First-principles data

bare (100) face of TiN, reaction [C4H9S]* + Y(MeCp)3 → MeCp* + [C4H9S]Y(MeCp)2 (Y(MeCp)3 = tris(methylcyclopentadienyl)yttrium) at a full inhibitor layer of butanethiol (bound by BuSH → C4H9S* + ½ H2; 5.6 per nm²), supercell area 1.78 nm², p_gas = 10 Pa by transition-state theory on r2SCAN+rVV10 (remark: not checked against measurements; an inhibitor lifts off the surface, over an unknown barrier; from a constrained structure, not a true saddle; its electronic state is in doubt; the final products' energy is unknown; the reference layer relaxed to a lower form; with estimated vibrations) -> log10 of the net turnover frequency in s⁻¹ at 150 °C, neglecting competing reactions -53.1, log10 of the net turnover frequency in s⁻¹ at 250 °C, neglecting competing reactions -43.1, log10 of the net turnover frequency in s⁻¹ at 350 °C, neglecting competing reactions -36.3
Ge(100)-(2×1), with one H on each dimer atom, reaction Ge-H* + RuO4 → Ge-(RuO4·H)*, 1.28 nm² cell by optB88-vdW//r2SCAN+rVV10 (remark: not checked against measurements) -> ΔEr for forming the adsorbed products from the non-interacting reactants, with the surface annealed -2.47 eV
bare Ru(0001) surface, reaction Ru(tmm)(CO)3 → Ru(tmm)(CO)3* (between the inhibitors; Ru(tmm)(CO)3 = tricarbonyl(trimethylenemethane)ruthenium) at a full inhibitor layer of (tert-butyl)(dimethylamino)dimethylsilane (bound by SiMe2(tBu)(NMe2) → SiC8H20N* + ½ H2; 1.9 per nm²), supercell area of 1.57 nm² by optB88-vdW//r2SCAN+rVV10 (remark: not checked against measurements; the inhibitors move aside, over an unknown barrier) -> final-state energy with products adsorbed, relative to reactants at infinite separation -1.29 eV
bare W(110) surface, tris(methylcyclopentadienyl)yttrium adsorbed, supercell area of 1.13 nm² by optB88-vdW//r2SCAN+rVV10 (remark: not checked against measurements; crowded by its periodic images; the adsorbed molecule has a nearly broken bond) -> molecular adsorption energy (negative if bound) -3.17 eV
a-HfO2 with an OH site density of 6.7 sites/nm², reaction Mo(PhEt)2 → Mo(PhEt)* + PhEt (Mo(PhEt)2 = bis(ethylbenzene)molybdenum), supercell area of 1.19 nm² by HSE06-D3(BJ)//r2SCAN+rVV10 (remark: r2SCAN+rVV10 missed its lab check on barriers; a lower path may exist; an approximate top, which may be no true saddle; crowded by its periodic images; its electronic state is in doubt; one patch of a glass that a learned potential made; the saddle covers only part of the step) -> surface reaction barrier starting from the adsorbed state 2.17 eV, transition-state energy relative to the separated reactants 0.52 eV
Si(100)-(2×1), with one NH2 and one H on each dimer, and every NH2 on the same side of the row, reaction N-H* + Hf(NMe2)4 → N-Hf(NMe2)3* + HNMe2 (Hf(NMe2)4 = tetrakis(dimethylamido)hafnium) at a full inhibitor layer of butanethiol (bound by BuSH + NH2* → C4H9S* + NH3; 3.4 per nm²), less one molecule per cell,, 1.18 nm² cell, gas at 10 Pa by transition-state theory on rev-vdW-DF2//r2SCAN+rVV10 (remark: not checked against measurements; an unconfirmed saddle; the separated products may be too high; with estimated vibrations) -> log10 of the net turnover frequency in s⁻¹ at 150 °C, neglecting competing reactions -9.3, log10 of the net turnover frequency in s⁻¹ at 250 °C, neglecting competing reactions -8.8, log10 of the net turnover frequency in s⁻¹ at 350 °C, neglecting competing reactions -8.4
a-SiO2 with an OH site density of 4.1 sites/nm², reaction O-H* + Ru(tmm)(CO)3 → O-Ru(CO)3(tmm·H)* (Ru(tmm)(CO)3 = tricarbonyl(trimethylenemethane)ruthenium) at a full inhibitor layer of phenylphosphonic acid (bound by PhPO3H2 + OH* → PC6H6O3* + H2O; 3.4 per nm²), less one molecule per cell,, supercell area of 1.45 nm² by optB88-vdW//r2SCAN+rVV10 (remark: not checked against measurements; one patch of a glass that a learned potential made; the slab has a lower form) -> transition-state energy relative to the separated reactants 0.52 eV, surface reaction barrier starting from the adsorbed state 1.56 eV, transition-state energy difference between the inhibited and uninhibited surfaces (inhibited − uninhibited, each at its best site) 0.62 eV, final-state energy with products adsorbed, relative to reactants at infinite separation -0.17 eV
a-Si3N4 with an areal density of 4.3 per nm² for NH2 and 4.3 per nm² for NH, reaction N-[C6H12BO2]* + Ru(EtCp)2 → N-Ru(EtCp)* + [C6H12BO2]EtCp (Ru(EtCp)2 = bis(ethylcyclopentadienyl)ruthenium) at a full inhibitor layer of pinacolborane (bound by HBpin + H* → BC6H12O2* + H2; 1.7 per nm²), less one molecule per cell,, supercell area 1.16 nm², p_gas = 10 Pa by transition-state theory on r2SCAN+rVV10 (remark: not checked against measurements; from a constrained structure, not a true saddle; its edge-sharing tetrahedra may be unusually reactive; one patch of a glass that a learned potential made; the slab has a lower form; with estimated vibrations) -> log10 of the pre-exponential factor for the reaction from the adsorbed state in s⁻¹ at 250 °C 12.9, lg(k/s⁻¹) for the reaction starting from the adsorbed state, 250 °C -45.9
bare Cu(111) surface, H2 adsorbed on a full inhibitor layer of 1,3-dimethylimidazol-2-ylidene (bound by IMe → C5H7N2* + ½ H2; 3.4 per nm²), supercell area of 1.48 nm² by transition-state theory on rev-vdW-DF2//r2SCAN+rVV10 (remark: r2SCAN+rVV10 missed its lab check on layers' densities and losses) -> log10 k_des (k_des in s⁻¹) for desorption of the intact molecule at 150 °C 12.6, log10 k_des (k_des in s⁻¹) for desorption of the intact molecule at 250 °C 12.5, log10 k_des (k_des in s⁻¹) for desorption of the intact molecule at 350 °C 12.5, log10 k_des (k_des in s⁻¹) for desorption of the intact molecule at 450 °C 12.4
amorphous MoO3 with 4.1 OH per nm² (a model of molybdenum's native oxide), reaction O-H* + Hf(NMe2)4 → O-Hf(NMe2)3* + HNMe2 (Hf(NMe2)4 = tetrakis(dimethylamido)hafnium) at a full inhibitor layer of bis(dimethylamino)dimethylsilane (bound by SiMe2(NMe2)2 + H* → SiC4H12N* + C2H7N; 2.0 per nm²), 1.46 nm² cell by r2SCAN+rVV10 (remark: not checked against measurements; one patch of a glass that a learned potential made) -> final-state energy with products adsorbed, relative to reactants at infinite separation -1.90 eV, E(separated products) − E(separated reactants) -0.85 eV
amorphous-like RuO2 layer on Ru(0001) with 3.8 surface OH per nm² (modelling Ru's native oxide), reaction C4H9S* → C4H8 + S* + H* at a full inhibitor layer of butanethiol (bound by BuSH + OH* → C4H9S* + H2O; 3.8 per nm²), supercell area of 1.57 nm² by rev-vdW-DF2//r2SCAN+rVV10 (remark: r2SCAN+rVV10 missed its lab check on layers' densities and losses; its electronic state is in doubt; one patch of a glass that a learned potential made) -> ΔE‡ 1.68 eV, reaction energy ΔE, products in the adsorbed state 0.93 eV, reaction energy after desorption of the gaseous product 1.57 eV, desorption energy E_des of the gas-phase product 0.65 eV